Calculated properties

When Y3Pd12In (P4/mmm) is calculated with r²SCAN, the absorptive part of the interband relative permittivity at 0.5 eV is 64, the absorptive part of the interband relative permittivity at 0.75 eV is 24, the absorptive part of the interband relative permittivity at 1 eV is 17, the absorptive part of the interband relative permittivity at 1.25 eV is 12, the absorptive part of the interband relative permittivity at 1.5 eV is 14 and the absorptive part of the interband relative permittivity at 2 eV is 21.
We ran r²SCAN+rVV10 on Nb2PTe2 (R-3m) and found that its absorptive part of the interband relative permittivity at 3 eV is 17 and its absorptive part of the interband relative permittivity at 5 eV is 5.1.